ZnV2O4 (I41/a) / r2SCAN+U / electron effective mass in the ab plane 13 mₑ / me* along c 12 mₑ